| Formula | Symmetry | Functional | Result | measured |
|---|---|---|---|---|
| bismuth nickel manganese oxide | R-3 | r2SCAN+U | formation energy -1.47 eV per atom | - |
| Li2RuZn3 | P-3m1 | DFT (r2SCAN) | magnetic moment 0.00 μB per atom | - |
| SrNi4 | R-3m | DFT (r2SCAN) | volume 20.0 Å³ per atom | - |
| EuNi5H4 | Cmmm | DFT (r2SCAN) | formation energy -0.16 eV per atom | - |
| MgAlSiN3 | P21 | DD-r2SCANH | computed band gap 6.60 eV | - |
| Co2Pa2O7 | Fd-3m | r2SCAN+U | formation energy -2.82 eV per atom | - |
| Cs2Zn3TeS3 | C2 | r2SCAN+rVV10 | volume 27.6 Å³ per atom | - |
| LiLaTe2 | Pnma | DFT-PBE | formation energy -1.38 eV per atom | - |
| CaMg2AlN3 | P63/mmc | DFT (r2SCAN) | density 3.05 g/cm³; energy above competing phases 138 meV/atom; cohesive energy 4.39 eV/atom | - |
| Rb2BiCuCl6 | I4/m | HSEsol | computed band gap 2.27 eV | - |
| actinium oxybromide | P4/nmm | hybrid DFT (HSE06) | computed least direct gap 5.50 eV; density 7.63 g/cm³; energy above competing phases -165 meV/atom | density 7.89 g/cm³ (298 K) |
| disodium chromate | Cmcm | hybrid DFT (HSE06) | computed least direct gap 4.28 eV | - |